crystal & symmetry & system & functional & result \\
\hline
FeBi2SnO6 & P21/c & - & HSE06 hybrid DFT & net spin moment 0.40 μ_B/atom \\
Ca2MgPt7P3 & I-4m2 & neutral V_{P} (4-fold site), supercell size: 26 atoms, reference: pure elements & r2SCAN meta-GGA & ΔE_f 3.06 eV \\
YMn2Ge2 & I4/mmm & neutral Ge_{i}, 25-site supercell & HSE06 hybrid DFT & near-Fermi-level density of states (DOS, window half-width ≈ 0.4 eV) 0.315 states/eV per atom; spin polarization around the Fermi energy -38.44 %; net magnetic moment of the simulation cell (spin only) 37.91 μB; maximum atom-resolved spin moment 4.028 μB \\
NaCd2GaO4 & I-42m & neutral Na vacancy, 40-atom cell & DD-RSH-CAM & computed HOMO-LUMO energy gap ΔE_HL 0.000 eV \\